First-principles data

| formula | space group | case | functional | remark | result | lab value |
|---|---|---|---|---|---|---|
| Zr4CO | P2/m | neutral Zr vacancy (next to 1 C and 2 O), 24-atom cell | r²SCAN | - | near-Fermi-level density of states (DOS, window half-width ≈ 0.4 eV) 0.686 states/eV per atom | - |
| K₂CdGeSe₄ | I4̄2m, no. 121 | (100) face, thickness t = 7.9 Å | HISS | - | calculated electronic band gap 3.59 eV | - |
| VAu | P2₁/m, no. 11 | - | MACE-MPA-0 (machine-learned potential) | doubtful | formation enthalpy -0.01 eV atom⁻¹ | - |
| NbAu₂ | P6/mmm, no. 191 | - | vdW-DF2 | - | near-Fermi-level density of states (DOS, window half-width ≈ 0.4 eV) 0.401 states/eV per atom | - |
| Ca₂ScBiO₆ | P2₁/c, no. 14 | (010) face, thickness t = 11.5 Å | MS1 | - | calculated smallest valence-to-conduction band gap at the same k-point 1.786 eV | - |
| Zr₃TiAs₄ | P3m1, no. 156 | neutral titanium vacancy, simulation box of 32 atoms | r²SCAN | - | near-Fermi-level density of states (DOS, window half-width ≈ 0.4 eV) 0.422 states/eV per atom | - |
| Pd6SnBi2 | Cm | Ga substituting for Sn, 1 in 4 | optB88-vdW | - | near-Fermi-level density of states (DOS, window half-width ≈ 0.4 eV) 0.411 states/eV per atom | - |
| α-Zn₃P₂ | P4₂/nmc, no. 137 | bismuth-for-phosphorus substitution (site 1 of 3), site fraction 1/16 | r2SCANh | - | calculated max. energy gap near EF 0.863 eV; calculated energy gap between occupied and unoccupied states 0.863 eV | undoped Zn3P2 (tetragonal, P42/nmc): band gap 1.5 eV (direct) |
| Fe₃Pt₄In | Pmmm, no. 47 | - | HSE06 | - | near-Fermi-level density of states (DOS, window half-width ≈ 0.4 eV) 0.283 states/eV per atom; spin polarization P close to the Fermi level -33.19 %; largest on-site spin moment 3.620 Bohr magnetons | - |
| Cd₅HgTe₆ | C2, no. 5 | (100) face, thickness t = 20.7 Å | MACE-MPA-0 (machine-learned potential) | - | surface energy 0.17 J/m² | - |
| Pd₃InAs | P1, no. 1 | - | PBEsol | - | near-Fermi-level density of states (DOS, window half-width ≈ 0.4 eV) 0.391 states/eV per atom | - |
| GeAs₂Te₄ | R3̄m, no. 166 | manganese-for-germanium substitution, site fraction 1/4 | PBEsol+SOC | - | net spin magnetization integrated over the cell 4.993 Bohr magnetons; largest on-site spin moment 4.023 Bohr magnetons; magnitude of the largest atomic orbital magnetic moment 0.040 Bohr magnetons | - |
| SrN6 | Fddd | neutral O interstitial, 56-atom cell | PBE0 | - | calculated max. energy gap near EF 4.613 eV; calculated energy gap between occupied and unoccupied states 4.613 eV | - |
| LaPd2Al4Si | P4/nmm | - | r²SCAN | - | lattice constant a 5.978 Å; lattice constant c 8.285 Å | - |
| Cd₂SnO₄ | C2/m, no. 12 | (010) face, thickness t = 8.2 Å | HSE06 | - | CBM depth below vacuum 4.36 eV | - |
| MgZrAl | P-62m | (10-10) surface, 6.8 Å film | r²SCAN | - | mean nearest-neighbor separation 2.837 Å; z_max − z_min of the slab's atomic positions 5.059 Å; shortest interatomic distance 2.776 Å | - |